Compound & Space group & System & Method & Electron affinity (EA) [eV] \\
\hline
SrAgBi & P63mc & (11-20) surface, 9.8 Å film & HSE06 hybrid DFT & 3.29 \\
tetragonal Rb₂NiBr₅ (rubidium nickel bromide) & I4mm & (100) surface, 11.1 Å thick & HISS & 6.23 \\